## hexagonal As1 N2 Si1 Ti4 (#187), on the lattice of Ti4AuSiN2
r²SCAN results
resistivity from phonons at 300 K (in the basal plane): 24.13 μΩ cm
resistivity from phonons at 300 K (along c): 69.73 μΩ cm
electron-phonon coupling constant λ: 0.594
electrons' mean free path at 300 K: 3.939 nm

## Li6PO5Br (F-43m)
SevenNet-0+D3(BJ) (machine-learned potential) results
energy of formation: -2.3 eV per atom

## orthorhombic Ba2 O1 S3 Ti1 (#71)
GGA-PBEsol results
lowest optical phonon at the zone centre (negative if imaginary): -373.5 cm⁻¹

## B1 calcia, +2% biaxial strain in the (110) plane
BLYP+D3 results
calculated smallest direct gap: 4.040 eV
observed: unstrained CaO (NaCl type, Fm-3m): smallest direct gap 6.88 eV (single crystal, 2 K, direct gap at X point)

## W2Mo4C5Si (P3m1)
optB88-vdW results
density of states within about 0.4 eV of the Fermi level: 0.350 states/eV per atom

## TiNi2Si (Fm-3m)
optB88-vdW results
remark: without LO-TO splitting
top optical phonon: 288 cm⁻¹

## trigonal ordered GaP0.75As0.25 (#156)
HSE results
lowest optical phonon at the zone centre (negative if imaginary): 59.39 cm⁻¹

## rhombohedral Co1 Cu2 La1 (#160)
BLYP results
density of states within about 0.2 eV of the Fermi level: 0.927 states/eV per atom
mean Fermi velocity: 2.690 10⁵ m/s

## monoclinic C1 In1 Zr2 (#8)
optB86b-vdW results
density of states within about 0.4 eV of the Fermi level: 0.419 states/eV per atom

## orthorhombic Mo1 P2 V1 (#25), 1 + 1 superlattice
GGA-PBEsol results
volume: 14 Å³ per atom

## trigonal Hf1 Pt3 S8 (#164), -1.5% biaxial strain in the (0001) plane
MACE-MPA-0+D3(BJ) (machine-learned potential) results
energy relative to the unstrained cell: 5.523 meV/atom
mean in-plane stress, positive in tension: -3.104 GPa

## monoclinic As8 Ge7 Se8 Sn1 (#3)
PET-OMat-S+D3(BJ) (machine-learned potential) results
bulk modulus: 26 GPa

## tetragonal Al2 Ru1 (#123)
r2SCAN-L results
volume: 14 Å³ per atom

## SrGa2SiN4 (I-42m)
GGA-PBEsol results
mean electron mass: 0.20 electron masses

## tetragonal F4 In2 V1 (#139)
GGA-PBEsol results
remark: doubtful
mean distance to the nearest neighbour: 2.183 Å
lattice constant a: 3.852 Å
lattice constant c: 16.12 Å
mean distance from the In site to its 9 nearest neighbours: 3.058 Å

## YNbO4 (I41/amd)
SOGGA results
hole mass (harmonic mean over directions): 1.500 m_e

## orthorhombic ordered Nb0.5Ta0.5W2 (#65)
GGA-PBEsol results
remark: without LO-TO splitting
top optical phonon: 240 cm⁻¹

## orthorhombic Al2 N1 P1 (#26), at 12 GPa
WC results
volume: 14 Å³ per atom

## monoclinic N3 O1 S2 Y6 (#12), on the lattice of Sc6N3S2O
r²SCAN results
density of states within about 0.4 eV of the Fermi level: 0.215 states/eV per atom

## monoclinic ordered In0.625Al0.375Sb (#8)
vdW-DF-cx results
remark: doubtful: the gap is so narrow that the bands may be inverted
mean electron mass: 0.02 electron masses

## monoclinic As1 Mg2 Sb3 Sr4 (#8)
HSE results
calculated smallest direct gap: 1.601 eV

## monoclinic Al1 In1 Te3 (#11)
r2SCAN+D3(BJ) results
volume: 35 Å³ per atom

## tetragonal As1 Ca2 Cs2 Sb1 (#99)
PBEsol+D3(BJ) results
calculated smallest direct gap: 1.675 eV

## rhombohedral Hf1 O6 Pb2 Zr1 (#146)
DD-RSH-CAM results
calculated band gap: 4.6 eV